compound & space group & system & functional & surface energy [J/m2] \\
\hline
Sr$_6$PbO$_8$ (100) surface & No. 225 & - & r2SCAN & 0.62 \\
Ca3IrZn2 & Pnma & (100) surface & r2SCAN & 0.67 \\
ScNbP (210) surface & No. 62 & - & LDA & 2.06 \\
tetragonal YSi$_2$ (103) surface & - & - & r2SCAN+rVV10 & 0.85 \\